Calculations on the (101̄0) face of WZ indium arsenide (thickness t = 11.2 Å) with DFT-PBEsol yield a mean nearest-neighbor separation of 2.607 Å, an extent of the slab's atomic coordinates along the surface normal of 9.297 Å and a shortest interatomic distance d_min of 2.553 Å.
With PBE+D3, we obtain for In4Ga4SbAs3Bi4 [R3m] (remark: doubtful: it includes the strain energy of another functional's geometry) an E_f of -0.03 eV/atom.
With PBE+rVV10L+U, we obtain for a sheet of Cr2BrCl5 (remark: doubtful: it includes the strain energy of another functional's geometry) a mixing enthalpy ΔH_mix with respect to CrBr₃ and CrCl₃ in the same 2D structure of 1.871 meV atom⁻¹.
Calculations on the (11-20) surface of AuCuSnBi [P3m1] (4.4 Å film) with DFT-PBE yield a near-Fermi-level density of states (DOS, window half-width ≈ 0.2 eV) of 0.356 states/eV per atom.
With DFT-r2SCAN, we obtain for a sheet of TaNbS4 (remark: doubtful: the cell and its end members may not have kept one structure) a mixing enthalpy ΔH_mix with respect to TaS₂ and NbS₂ in the same 2D structure of -4.499 meV atom⁻¹.
With PBE+D3(BJ), we obtain for the (100) face of silver thiophosphate [Pmn2₁, no. 31] (thickness t = 7.5 Å) (remark: doubtful: it includes the strain energy of another functional's geometry) a surface energy of 0.46 J/m².
With DFT-PBEsol, we obtain for Fe_Co (site 4 of 4) in Co₈GeSi₇ [R3, no. 146] (1/16 substitution) a substitutional energy of 0.29 eV.
With r2SCAN+D3(BJ), we obtain for Bi_S (site 1 of 3) in Sn₄S₃Se₅ [Pm, no. 6] (1/6 substitution) a unit-cell parameter a of 6.002 Å, a unit-cell edge length b of 3.836 Å, a unit-cell edge length c of 13.23 Å, a doped-site bond distance d_avg, averaged over the 3 nearest neighbours of 3.000 Å and a volume change per atom of 0.856 %.
With DFT-PBE, we obtain for Zn_Cu (site 2 of 2) in famatinite Cu₃SbS₄ (doped with 16.7% zinc) a near-Fermi-level density of states (DOS, window half-width ≈ 0.4 eV) of 0.390 states/eV per atom.
With DFT-PBEsol, we obtain for Zn₆AsP₂Br₃ [P2, no. 3] a conduction-band effective mass of 0.41 mₑ.
Calculations on the (010) face of TiScN₂ [Pmmn, no. 59] (thickness t = 4.4 Å) with DFT-PBE yield a vacuum work function of 2.26 eV.
Calculations on Hf4C3N [R-3m] with DFT-PBE yield a V/N of 12.4 Å3/atom.